Simulation summary

formula, method, remark, result
a-Ti0.7Hf0.3O1.71N0.19 gate dielectric on InGaP2, dielectric-dependent PBE0, a learned potential made the glass; this method failed its lab check, computed band-gap energy of the gate insulator 4.244 eV
W(110)/WSi2N4 monolayer, r2SCAN+rVV10, -, work per unit area to rigidly separate the interface 0.429 J/m2; interfacial spacing 3.424 Å; contact work function 4.896 eV; sheet-induced vacuum level shift -0.971 eV